Calculated properties

PBEsol predicts that a single Ru adatom on Ru(0001) with Zn in a quarter of its top layer (remark: the added element's arrangement is assumed) has a distance to the nearest Ru atom (at the easiest hop's saddle) of 2.19 Å, a height above the clean surface's outermost atom (at the easiest hop's saddle) of 1.51 Å, a Bader charge (at the easiest hop's saddle) of -0.09 e and a magnitude of its Hirshfeld spin moment (at the easiest hop's saddle) of 0.00 μB.